First-principles data

ZnNi4Sc5 (P4/mmm) by DFT-r2SCAN → plasma energy 5.49 eV, rms band velocity at the Fermi level 5.10 ×10⁵ m/s, bulk resistivity × electron mean free path 8.70 ×10⁻¹⁶ Ω m², lowest free-carrier plasma energy 5.10 eV, largest intraband plasma frequency 5.68 eV, best-axis ρλ 8.30 ×10⁻¹⁶ Ω m²
Ir4InBi12 (Im-3) by r2SCAN+rVV10 → theoretical fundamental gap including spin–orbit effects 0.00 eV
Al5PdFe4 (P4/mmm) by DFT-r2SCAN → average Bader charge of Fe -1.61 e, average Bader charge of Pd -1.67 e, average Bader charge of Al 1.63 e
In2Pt9Ta (P4/mmm) by DFT-r2SCAN → elastic modulus c11 318 GPa, elastic modulus c12 193 GPa, elastic modulus c13 192 GPa, elastic modulus c33 307 GPa, elastic modulus c44 98.8 GPa, elastic modulus c66 107 GPa